First-principles data

compound & space group & case & functional & result \\
\hline
tilasite (CaMgAsO$_{4}$F) & - & - & evGW@r2SCAN & theoretical widest gap in the density of states around E$_{F}$ 8.497 eV; theoretical occupied-unoccupied gap 8.497 eV \\
potassium orthovanadate & #121 & - & DFT (r2SCAN) & theoretical bandgap energy 4.18 eV \\
(110) Ba$_{2}$Mg$_{3}$Pt$_{2}$ surface & #12 & 4.0 Å thick & DFT (r2SCAN) & WF 2.08 eV \\
Fe3CoNi12 & P4/mmm & - & TM & near-Fermi-level density of states (DOS, window half-width ≈ 0.4 eV) 0.914 states/eV per atom; spin polarization around the Fermi energy -66.57 %; maximum atom-resolved spin moment 2.940 μB \\